crystal & symmetry & case & theory & remark & result \\
\hline
MgZn$_{4}$S$_{3}$Te$_{2}$ & Imm2 & [100] axis strained uniaxially by -2% & PBEsol & - & frequency of the lowest Γ-point optical mode (negative values denote imaginary frequencies) 37.64 1/cm \\
Sc$_{2}$GeSe$_{4}$ & C2/m & - & mTASK & - & calculated min. direct gap 1.575 eV \\
Ni-Ag-Zn compound Ni$_{2}$AgZn & Fm-3m & P = 16 GPa & HISS & - & calculated bandgap 0.0 eV \\
Ca$_{2}$SiGe$_{3}$O$_{10}$ & P-1 & - & MACE-MPA-0+D3(BJ) (machine-learned potential) & - & Voigt–Reuss–Hill shear modulus 66.07 GPa; VRH-averaged elastic modulus E 170.3 GPa; highest zone-center phonon frequency of the computed cell 846.5 1/cm; enthalpy of mixing ΔH$_{mix}$ from the C2/c end members CaGe$_{2}$O$_{5}$ and CaSi$_{2}$O$_{5}$ 25.59 meV/atom; Poisson's ratio (Voigt–Reuss–Hill average) 0.289; isotropic aggregate V$_{P}$ 7.011 km s⁻¹ \\
HfCrSi$_{2}$C$_{4}$ & P3m1 & - & PBEsol & doubtful: the cell is unstable against strain in DFT & elastic constant C$_{11}$ 341.3 GPa; elastic constant C$_{12}$ 124.9 GPa; elastic constant C$_{13}$ 102.6 GPa; elastic constant C$_{33}$ 343.2 GPa; elastic constant C$_{44}$ -18.41 GPa \\
Ga$_{3}$SnCN$_{3}$ & Pm & - & r2SCAN+D3(BJ)-ATM & - & heat of formation -0.2 eV/atom \\
strontium zinc aluminum silicide SrZn$_{2}$AlSi & Imm2 & - & r2SCAN+rVV10 & - & calculated bandgap 0.0 eV \\
Cs2NaInI4 & P2/m & +1% biaxial strain in the (001) plane & r²SCAN & - & unit-cell parameter a 8.971 angstrom; b lattice parameter 5.137 angstrom; unit cell dimension c 8.880 angstrom; crystallographic density D$_{x}$ 3.916 g cm⁻³; average nearest-neighbor distance 3.517 angstrom; smallest first-neighbour distance of indium 3.521 angstrom \\
Sr$_{2}$Ge$_{3}$Al$_{5}$ & P-4m2 & - & PET-MAD-S 1.6 (machine-learned potential) & - & frequency of the lowest Γ-point optical mode (negative values denote imaginary frequencies) 59.32 1/cm \\
cesium potassium thallium fluoride CsK$_{2}$TlF$_{4}$ & Cm & - & LDA & - & heat of formation -2.6 eV/atom \\
Sr$_{2}$Mg$_{2}$HfScAu$_{4}$ & C222 & lattice parameters set to Sr$_{2}$Mg$_{2}$HfScPt$_{4}$ values & r²SCAN & - & electronic DOS in a window of about ±0.2 eV centered on the Fermi energy 0.859 states/eV per atom \\
SrGa$_{2}$S$_{2}$Se$_{2}$ & Cccm & - & r²SCAN & - & static dielectric constant κ 9 \\